At the r²SCAN on HSE06 geometries level, a S–vacancy defect pair (S_{N}–V_{B}) in zinc-blende boron nitride (charge +1, spin 1/2, about Cs symmetry, nucleus: B with 4 N at 1.55 to 1.58 Å, 1.55 Å from the atom with the most spin, mean of 2 alike) (remark: may be spin-contaminated; in a test radical the isotropic part was over 25% off the all-electron value) shows an isotropic ¹¹B hyperfine coupling constant of -18.7 MHz and a b(¹¹B) (A∥ = a + 2b) of 2.44 MHz.